Computed values

compound, space group, theory, remark, mixing enthalpy with respect to P3m1 Cd2Cl3Br and P3m1 Zn2Cl3Br [meV per atom]
ZnCdCl3Br, P3m1, PBEsol+D3(BJ), doubtful: it includes the strain energy of another functional's geometry, 19